Computed values

formula; symmetry; system; method; result; measured
HfVO4; I-4m2; in the TiVO4 lattice; DFT (PBEsol); "mean nearest-neighbour (NN) spacing 1.886 Å; average distance from the Hf site to its 6 nearest neighbors 1.996 Å"; -
In2GaAlSb4; P3m1; -; SevenNet-0 (machine-learned potential); "polycrystalline shear modulus in the Voigt-Reuss-Hill approximation 13.20 GPa; Young's modulus E in the Hill approximation 35.66 GPa; elastic stiffness constant C11 56.61 GPa; elastic stiffness constant C12 31.90 GPa; elastic stiffness constant C13 29.43 GPa; elastic stiffness constant C33 63.55 GPa"; -
RuCoAl; Cmcm; (001)-plane biaxial strain: +3%; SevenNet-0 (machine-learned potential); volume 13.1 Å³/atom; -
MnB4 (manganese tetraboride); Immm; opposite spins on successive (001) layers; DFT-LDA; "volumetric mass density 4.646 g cm⁻³; mean nearest-neighbour (NN) spacing 1.758 Å"; MnB4 (monoclinic): density 4.45 g/cm³ (theoretical density)
GeSi3O8; P-4; +1.6% biaxial strain in the (001) plane; DFT (PBEsol); effective mass of electrons 0.60 m_0; -
NiAs-type chromium monoantimonide; -; ferromagnetic; DFT (PBEsol); magnetic moment 1.30 μB/atom; -
K3AgCr2O8; P-3m1; -; PBE+U; volume 16.8 Å³/atom; -
In2Ag3Sn2; C2/m; -; DFT (PBE); density of electronic states g(E) within roughly 0.2 eV on either side of the Fermi level 0.346 states/eV per atom; -
BaSrTi2O6 (BST 50/50); P4mm; [110] axis strained uniaxially by -1.6%; PET-MAD-S 1.6+D3(BJ) (machine-learned potential); volume 12.2 Å³/atom; -
GaAlAsSb; P3m1; (0001) in-plane biaxial strain of -1.5%, no out-of-plane cell relaxation; rSCAN; calculated band gap 0.00 eV; -
RuMo2Si6; P-3m1; -; MACE-MPA-0 (machine-learned potential); lowest Γ-point phonon frequency excluding acoustic modes (imaginary reported as negative) 87.55 cm-1; -
HfNbN2; P-6m2; -; DFT (PBEsol); volume 10.9 Å³/atom; -
ZrNbN2; P4/mmm; -; revTPSS; density of electronic states g(E) within roughly 0.4 eV on either side of the Fermi level 0.417 states/eV per atom; -
Ni2TeCS2; P21; -; DFT (PBE); E_f 0.20 eV per atom; -
CoAl (cobalt monoaluminide); Pmm2; starting from the Pm structure; DFT-LDA; magnetic moment 0.33 μB/atom; -
1T-tungsten(IV) sulfide; -; P = 1 GPa; LAK; "density of electronic states g(E) within roughly 0.2 eV on either side of the Fermi level 0.350 states/eV per atom; mean carrier speed at the Fermi energy 4.770 10⁵ m/s"; -
CaSnTi2O6; Pmm2; -; DFT (PBE); volume 13.7 Å³/atom; -
Heusler Ni2MnSn; Fm-3m; -; r2SCAN meta-GGA; "density of electronic states g(E) within roughly 0.2 eV on either side of the Fermi level 0.521 states/eV per atom; mean carrier speed at the Fermi energy 5.635 10⁵ m/s; spin polarization near the Fermi level -24.35 %; maximum atom-resolved spin moment 3.844 μ_B"; -
Na4LiF5; I4/mmm; (001)-plane biaxial strain: -2%; DFT (PBE); "energy relative to the unstrained structure 3.371 meV atom⁻¹; average in-plane stress (tensile positive) -2.328 GPa"; -
AlBNP; P-6m2; (0001)-plane biaxial strain: -1%; PBE+D3; calculated band gap 0.36 eV; -
CaCdF4; P4/mmm; (100)-plane biaxial strain: +0.8%; revPBE; calculated smallest valence-to-conduction band gap at the same k-point 4.407 eV; -
alpha-elemental chromium; -; -; DFT-LDA; "elastic stiffness constant C44 89.53 GPa; Poisson's ratio (Hill) 0.320; longitudinal wave velocity of the polycrystalline aggregate 7.682 km/s; isotropic aggregate VS 3.954 km/s; Debye temperature derived from elastic moduli 596.4 K"; C44 100.8 GPa (bcc, single crystal, 298 K, adiabatic), Poisson's ratio 0.21 (isotropic), longitudinal speed of sound 6608 m/s (293 K), transverse speed of sound 3980 m/s (A2 (bcc), 323 K), Debye temperature 630 K (calorimetric, low-temperature limit)
TaNbN2; P-6; -; DFT (PBEsol); "cell parameter a 5.189 Å; c-axis length 5.781 Å; volumetric mass density 11.15 g cm⁻³; mean nearest-neighbour (NN) spacing 2.074 Å; shortest Nb nearest-neighbour distance 2.043 Å; distance from Nb to its farthest first-shell neighbor 2.170 Å"; -
B2NP; P3m1; -; B3LYP; calculated band gap 1.93 eV; -